At the r²SCAN level, Cu$_6$SiGe in Pmm2 (under uniaxial strain of -2% in the [100] direction) shows a theoretical band-gap energy of 0.00 eV.
According to GW (G₀W₀@HSE06), SnGeO$_4$ in Cmmm (ε$_{biax}$ = -2.4% in the (100) plane) has a theoretical band-gap energy of 4.29 eV.
According to r²SCAN, intermetallic LuNiPb in P6$_3$mc has a DOS near E$_F$ (about ±0.2 eV) of 0.705 states/eV per atom.
According to AM05, Ag$_3$SeO$_3$F$_3$ in R3 has a DOS near E$_F$ (about ±0.2 eV) of 0.841 states/eV per atom.